Computed values

r²SCAN run on Cu3Au8In2 (space group Cmmm) finished: electrons per atom (filled shells, Cu 3d) = 9.8, band centre from the Fermi level (filled shells, Cu 3d) = -2.54 eV, electrons per atom (filled shells, Au 5d) = 9.7, band centre from the Fermi level (filled shells, Au 5d) = -4.79 eV, electrons per atom (filled shells, In 5s) = 1.4, band centre from the Fermi level (filled shells, In 5s) = -5.56 eV
r2SCAN+rVV10 run on C10H15LiO2S (space group P-1) finished: electrons per atom (filled shells, H 1s) = 0.7, band centre from the valence band top (filled shells, H 1s) = -5.54 eV, electrons per atom (filled shells, C 2p) = 2.9, band centre from the valence band top (filled shells, C 2p) = -4.73 eV, electrons per atom (filled shells, O 2p) = 4.4, band centre from the valence band top (filled shells, O 2p) = -4.35 eV
r²SCAN run on Ba8AuIn2 (space group C2/m) finished: electrons per atom (filled shells, In 5p) = 3.6, band centre from the Fermi level (filled shells, In 5p) = -0.80 eV
r²SCAN run on Y3NS2 (space group No. 71) finished: electrons per atom (filled shells, Y 4d) = 1.8, band centre from the Fermi level (filled shells, Y 4d) = -3.63 eV, electrons per atom (filled shells, N 2p) = 4.2, band centre from the Fermi level (filled shells, N 2p) = -3.85 eV, electrons per atom (filled shells, S 3p) = 4.6, band centre from the Fermi level (filled shells, S 3p) = -5.38 eV
r²SCAN run on ScVSi (space group No. 62) finished: electrons per atom (filled shells, Sc 3d) = 1.9, band centre from the Fermi level (filled shells, Sc 3d) = -1.81 eV, electrons per atom (filled shells, V 3d) = 3.9, band centre from the Fermi level (filled shells, V 3d) = -1.63 eV, electrons per atom (filled shells, Si 3p) = 3.4, band centre from the Fermi level (filled shells, Si 3p) = -2.75 eV
r²SCAN run on D019 Mn3Sn finished: electrons per atom (filled shells, Mn 3d) = 5.7, band centre from the Fermi level (filled shells, Mn 3d) = -2.97 eV, electrons per atom (filled shells, Sn 5s) = 1.5, band centre from the Fermi level (filled shells, Sn 5s) = -8.35 eV, electrons per atom (filled shells, Sn 5p) = 3.5, band centre from the Fermi level (filled shells, Sn 5p) = -3.60 eV
r2SCAN+rVV10 run on Ca2NiGa (space group No. 160) finished: electrons per atom (filled shells, Ni 3d) = 9.0, band centre from the Fermi level (filled shells, Ni 3d) = -1.74 eV, electrons per atom (filled shells, Ga 4s) = 1.6, band centre from the Fermi level (filled shells, Ga 4s) = -6.49 eV, electrons per atom (filled shells, Ga 4p) = 3.0, band centre from the Fermi level (filled shells, Ga 4p) = -2.21 eV
r2SCAN+U run on Sr2NpZrO6 (space group No. 12) finished: electrons per atom (filled shells, Np 6d) = 1.5, band centre from the valence band top (filled shells, Np 6d) = -4.04 eV, electrons per atom (filled shells, Np 5f) = 3.8, band centre from the valence band top (filled shells, Np 5f) = -0.87 eV, electrons per atom (filled shells, Zr 4d) = 1.8, band centre from the valence band top (filled shells, Zr 4d) = -4.19 eV
r²SCAN run on La3GaSi3 (space group Imm2) finished: electrons per atom (filled shells, Ga 4p) = 2.2, band centre from the Fermi level (filled shells, Ga 4p) = -3.18 eV, electrons per atom (filled shells, Si 3p) = 2.8, band centre from the Fermi level (filled shells, Si 3p) = -2.94 eV
r²SCAN run on Tb3Ni19B10 (space group No. 12) finished: electrons per atom (filled shells, Tb 5d) = 2.3, band centre from the Fermi level (filled shells, Tb 5d) = -3.53 eV, electrons per atom (filled shells, Ni 3d) = 8.8, band centre from the Fermi level (filled shells, Ni 3d) = -2.45 eV, electrons per atom (filled shells, B 2p) = 2.8, band centre from the Fermi level (filled shells, B 2p) = -4.62 eV
r²SCAN run on SrZn2Al (space group No. 63) finished: electrons per atom (filled shells, Zn 3d) = 10, band centre from the Fermi level (filled shells, Zn 3d) = -7.35 eV, electrons per atom (filled shells, Al 3p) = 3.5, band centre from the Fermi level (filled shells, Al 3p) = -2.39 eV
r²SCAN run on CaCuAlGe2 (space group I-4m2) finished: electrons per atom (filled shells, Cu 3d) = 9.7, band centre from the Fermi level (filled shells, Cu 3d) = -3.71 eV, electrons per atom (filled shells, Al 3p) = 2.2, band centre from the Fermi level (filled shells, Al 3p) = -5.21 eV, electrons per atom (filled shells, Ge 4s) = 1.4, band centre from the Fermi level (filled shells, Ge 4s) = -9.54 eV
r²SCAN run on Ag2SbPS4 (space group Cm) finished: electrons per atom (filled shells, S 3p) = 4.6, band centre from the valence band top (filled shells, S 3p) = -3.19 eV
r2SCAN+rVV10 run on TlPbSnBr5 (space group No. 15) finished: electrons per atom (filled shells, Tl 6s) = 2.0, band centre from the valence band top (filled shells, Tl 6s) = -3.80 eV, electrons per atom (filled shells, Tl 6p) = 0.8, electrons per atom (filled shells, Pb 6s) = 2.0, band centre from the valence band top (filled shells, Pb 6s) = -6.92 eV, electrons per atom (filled shells, Pb 6p) = 1.4
r²SCAN run on ZnScInF6 (space group No. 149) finished: electrons per atom (filled shells, Zn 3d) = 10, band centre from the valence band top (filled shells, Zn 3d) = -4.66 eV, electrons per atom (filled shells, Sc 3d) = 1.0, band centre from the valence band top (filled shells, Sc 3d) = -4.84 eV, electrons per atom (filled shells, In 5s) = 1.9, band centre from the valence band top (filled shells, In 5s) = -0.80 eV
r²SCAN run on CoNiIr (space group No. 12) finished: electrons per atom (filled shells, Co 3d) = 7.7, band centre from the Fermi level (filled shells, Co 3d) = -2.90 eV, electrons per atom (filled shells, Ni 3d) = 8.8, band centre from the Fermi level (filled shells, Ni 3d) = -2.21 eV, electrons per atom (filled shells, Ir 5d) = 8.0, band centre from the Fermi level (filled shells, Ir 5d) = -3.51 eV